compound; space group; method; result
CeIrIn5; P4/mmm; r²SCAN; "⟨q_Bader⟩(Ce) 1.23 e; ⟨q_Bader⟩(Ir) -1.37 e; ⟨q_Bader⟩(In) 0.03 e"
Ti2Hf; No. 191; r²SCAN; "⟨q_Bader⟩(Hf) 0.09 e; ⟨q_Bader⟩(Ti) -0.05 e"
NbScB3; No. 63; r²SCAN; "⟨q_Bader⟩(Sc) 1.58 e; ⟨q_Bader⟩(Nb) 1.09 e; ⟨q_Bader⟩(B) -0.89 e"
C9H10N4O3; No. 2; r2SCAN+rVV10; "⟨q_Bader⟩(C) 0.40 e; ⟨q_Bader⟩(H) 0.31 e; ⟨q_Bader⟩(O) -0.92 e; ⟨q_Bader⟩(N) -0.99 e"
SnRu5Sc2B2; No. 127; r²SCAN; "⟨q_Bader⟩(Sc) 1.61 e; ⟨q_Bader⟩(Ru) -0.59 e; ⟨q_Bader⟩(Sn) 0.34 e; ⟨q_Bader⟩(B) -0.31 e"
Ga6Sc2La; No. 191; r²SCAN; "⟨q_Bader⟩(La) 1.38 e; ⟨q_Bader⟩(Sc) 1.54 e; ⟨q_Bader⟩(Ga) -0.74 e"
MoCuBa2O6; No. 5; r2SCAN+U; "⟨q_Bader⟩(Ba) 1.63 e; ⟨q_Bader⟩(Cu) 1.19 e; ⟨q_Bader⟩(Mo) 2.86 e; ⟨q_Bader⟩(O) -1.22 e"
AgGaSe2; P-4m2; r2SCAN+rVV10; "⟨q_Bader⟩(Ag) 0.33 e; ⟨q_Bader⟩(Ga) 1.10 e; ⟨q_Bader⟩(Se) -0.71 e"